α-quartz SiO2 (P3221, no. 154), N_i, net spin 0 μB at charge -1 and 1 μB at charge -2, in a metastable form at charge -1 by r2SCAN (remark: one charge is never the lowest (negative U)) -> offset ΔQ of the potential energy curve minima for charge states -1 and -2 5.89 amu^½ Å, maximum displacement of any atom between the q = -1 and q = -2 geometries 0.70 Å
O vacancy in the near-interface region of SiO2 on polar-face 4H-SiC, 2.6 Å into the amorphous SiO2 from interface 1, the Si face, (0001), of 4H-SiC against SiO2, at a site bonded to 2 Si by HSE06 (remark: one site in one model; not converged with the cell's size; this method missed its lab check; includes rebonding) -> total mass-weighted displacement, +2/0 4.7 amu^½ Å
c-Si, H_i-C_Si associate, net spin 0 μB at charge +1 and 1 μB at charge 0 by r2SCAN (remark: one charge would lose its carrier to a band) -> offset ΔQ of the potential energy curve minima for charge states +1 and 0 0.91 amu^½ Å, maximum displacement of any atom between the q = +1 and q = 0 geometries 0.09 Å
wurtzite GaN (P63mc, no. 186), Si_N, net spin 1 μB at charge +4 and 0 μB at charge +3, in a metastable form at charge +4 by HISS (remark: it has rearranged away from the named sites; one charge is never the lowest (negative U); the same atoms are lower as another defect; an unsure charge correction) -> offset ΔQ of the potential energy curve minima for charge states +4 and +3 2.40 amu^½ Å, maximum displacement of any atom between the q = +4 and q = +3 geometries 0.13 Å
baddeleyite-type HfO2, Cu_i, net spin 0 μB at charge +1 and 1 μB at charge 0 by HISS (remark: one charge is never the lowest (negative U)) -> offset ΔQ of the potential energy curve minima for charge states +1 and 0 3.16 amu^½ Å, maximum displacement of any atom between the q = +1 and q = 0 geometries 0.19 Å
sapphire (Al2O3), Os_Al, net spin 2 μB at charge +1 and 1 μB at charge 0 by DD-r²SCAN -> offset ΔQ of the potential energy curve minima for charge states +1 and 0 0.99 amu^½ Å, maximum displacement of any atom between the q = +1 and q = 0 geometries 0.10 Å
bixbyite In2O3, V_In, on the In site with 6 O neighbours at a mean 2.18 Å, net spin 1 μB at charge -2 and 0 μB at charge -3, in a metastable form at charge -2 by HSE06 (remark: one charge is never the lowest (negative U)) -> offset ΔQ of the potential energy curve minima for charge states -2 and -3 2.93 amu^½ Å, maximum displacement of any atom between the q = -2 and q = -3 geometries 0.17 Å
diamond-cubic Ge, Pt_Ge, net spin 1 μB at charge -1 and 0 μB at charge -2 by HISS (remark: the spin is unsure) -> offset ΔQ of the potential energy curve minima for charge states -1 and -2 3.51 amu^½ Å, maximum displacement of any atom between the q = -1 and q = -2 geometries 0.15 Å